| Formula | Symmetry | Case | Functional | Volume per atom [Å^3/atom] |
|---|---|---|---|---|
| Ti4NbW3Cu4 | P-1, no. 2 | at 2.5 GPa | PET-OMat-S (machine-learned potential) | 14.8 |
| Mg4Ta2Pd3Pt3 | P4/mmm | - | GGA-PBEsol | 15.6 |
| ScTiRuIn | P4mm, no. 99 | - | SCAN | 17.9 |
| Ti2NbCo6Ni3 | R3m, no. 160 | -1% biaxial strain in the (11-20) plane | GGA-PBEsol | 11.2 |
| Bi4SeSTe4 | Pm | - | rev-vdW-DF2 | 32.7 |
| Ge5SSe2Te2 | R-3m, no. 166 | at 1 GPa | SOGGA11 | 21.6 |
| Ba4SnGe3O12 | P1, no. 1 | -1% biaxial strain in the (001) plane | r²SCAN | 17.2 |
| Tl2NaLaF6 | I4/m | - | r²SCAN | 18.3 |